DFT results

Task: estimate the DFT (r2SCAN) result for Ca1 F4 La2 S2 in I4/mmm, No. 139.
Answer: modulus of the lanthanum nuclear quadrupole coupling e²Qq/h 15.1 MHz, highest pure quadrupole resonance frequency of lanthanum 3.24 MHz, S-site V_zz -2.11 ×10²¹ V/m², EFG asymmetry (S) 0.00, modulus of the sulfur nuclear quadrupole coupling e²Qq/h 3.53 MHz and highest pure quadrupole resonance frequency of sulfur 1.77 MHz

Task: estimate the r2SCAN+U result for Na2 Ni1 O6 Pu1 in P21/c, No. 14.
Answer: modulus of the nickel nuclear quadrupole coupling e²Qq/h 7.30 MHz and highest pure quadrupole resonance frequency of nickel 3.76 MHz

Task: estimate the DFT (r2SCAN) result for ZnIn2Ga in P4/mmm.
Answer: modulus of the gallium nuclear quadrupole coupling e²Qq/h 2.34 MHz and highest pure quadrupole resonance frequency of gallium 1.17 MHz

Task: estimate the DFT (r2SCAN) result for LaNbNi2Sn2 in Pmn21.
Answer: modulus of the niobium nuclear quadrupole coupling e²Qq/h 29.3 MHz and highest pure quadrupole resonance frequency of niobium 4.85 MHz

Q: What does DFT (r2SCAN) give for Li2 O4 Rb2 Th1 in C2/m, No. 12?
A: The modulus of the lithium nuclear quadrupole coupling e²Qq/h is 0.142 MHz, the highest pure quadrupole resonance frequency of lithium is 0.072 MHz, the Th-site V_zz is 60.0 ×10²¹ V/m², the EFG asymmetry (Th) is 0.02, the modulus of the thorium nuclear quadrupole coupling e²Qq/h is 4511 MHz and the highest pure quadrupole resonance frequency of thorium is 1353 MHz.

Q: What does DFT (r2SCAN) give for LaNbRu2 in P4/mmm?
A: The modulus of the niobium nuclear quadrupole coupling e²Qq/h is 10.8 MHz, the highest pure quadrupole resonance frequency of niobium is 1.79 MHz, the Ru-site V_zz is 2.11 ×10²¹ V/m², the EFG asymmetry (Ru) is 0.00, the modulus of the ruthenium nuclear quadrupole coupling e²Qq/h is 23.5 MHz and the highest pure quadrupole resonance frequency of ruthenium is 7.05 MHz.

Task: estimate the DFT (r2SCAN) result for Cu2 La1 Mg4 in Cmmm, No. 65.
Answer: modulus of the copper nuclear quadrupole coupling e²Qq/h 13.1 MHz and highest pure quadrupole resonance frequency of copper 6.54 MHz

Task: estimate the DFT (r2SCAN) result for Cr1 In5 Zr1 in P4/mmm, No. 123.
Answer: modulus of the chromium nuclear quadrupole coupling e²Qq/h 1.14 MHz and highest pure quadrupole resonance frequency of chromium 0.568 MHz

Q: What does r2SCAN+rVV10 give for Bi3 In1 Pd1 in C2/m, No. 12?
A: The modulus of the indium nuclear quadrupole coupling e²Qq/h is 292 MHz and the highest pure quadrupole resonance frequency of indium is 48.0 MHz.

Q: What does DFT (r2SCAN) give for CaLaPd5Si2 in P4/mmm?
A: The modulus of the lanthanum nuclear quadrupole coupling e²Qq/h is 5.01 MHz, the highest pure quadrupole resonance frequency of lanthanum is 1.07 MHz, the Si-site V_zz is 1.14 ×10²¹ V/m² and the EFG asymmetry (Si) is 0.00.

Task: estimate the DFT (r2SCAN) result for Hf6 Sc1 Zr1 in Amm2, No. 38.
Answer: modulus of the zirconium nuclear quadrupole coupling e²Qq/h 28.8 MHz and highest pure quadrupole resonance frequency of zirconium 8.58 MHz

Q: What does r2SCAN+rVV10 give for Br5 Cd1 In1 Pb1 in C2/c, No. 15?
A: The modulus of the indium nuclear quadrupole coupling e²Qq/h is 126 MHz and the highest pure quadrupole resonance frequency of indium is 20.8 MHz.

Q: What does DFT (r2SCAN) give for Ge1 Ni2 Pt8 in C2/m, No. 12?
A: The modulus of the germanium nuclear quadrupole coupling e²Qq/h is 28.8 MHz and the highest pure quadrupole resonance frequency of germanium is 4.44 MHz.

Q: What does DFT (r2SCAN) give for Li4SrCaSi2O8 in Pbcm?
A: The modulus of the calcium nuclear quadrupole coupling e²Qq/h is 2.99 MHz and the highest pure quadrupole resonance frequency of calcium is 0.637 MHz.

Task: estimate the r2SCAN+U result for Co1 Ge1 Li2 O4 in Pc, No. 7.
Answer: modulus of the germanium nuclear quadrupole coupling e²Qq/h 3.59 MHz and highest pure quadrupole resonance frequency of germanium 0.547 MHz

Q: What does DFT (r2SCAN) give for C2 Nb4 S1 Sn1 in P-6m2, No. 187?
A: The modulus of the sulfur nuclear quadrupole coupling e²Qq/h is 5.12 MHz and the highest pure quadrupole resonance frequency of sulfur is 2.56 MHz.